Simulation summary

- Zr4Co2N [Fd-3m]: r2SCAN, with faces that a learned potential relaxed and DFT didn't formation energy of a 5 nm particle, from slabs that a learned potential relaxed and DFT didn't -0.430 eV per atom
- Sr2Ag5Zn5 [No. 47]: r²SCAN net moment 0.00 μB/atom
- BiAl2O3F3 [No. 185]: the RPA on parting layers (on PBEsol's orbitals, with r2SCAN+D4's spacing and relaxation) exfoliation energy by the RPA 50.2 meV/Å²
- Pd16Se3 [No. 21]: r²SCAN (remark: the magnetic order is undecided) largest atomic moment 0.31 μB, magnetisation 0.10 T, size of the spin polarisation at Fermi level 47 %, lead of parallel spins over the best other order 0.0 meV per magnetic atom
- TiCu2As2 [P-3m1]: r²SCAN energy of formation -0.42 eV/atom
- Ag2ZnSiTe4 [I-4], interstitial H: the study of a defect (r2SCAN, against HSE06's band edges) defect's formation energy in mid-gap, under the growth that favours it 1.63 eV
- KNi3SbO6 [No. 12]: r2SCAN+U bulk modulus 112 GPa
- ordered Hg0.25Cd0.5Zn0.25O [No. 156]: r²SCAN volume 14.3 Å³/atom